Q: What does PBEsol give for Zn2ScGa3O8 (R-3m) (remark: doubtful: it includes the strain energy of another functional's geometry)?
A: The energy of mixing from ZnGa2O4 and ZnSc2O4 in the Fd-3m structure is 25.94 meV/atom.